Calculated properties

According to GGA-PBEsol, KLaSe2 (P63/mmc) has a ΔH<sub>f</sub> of -1.79 eV per atom.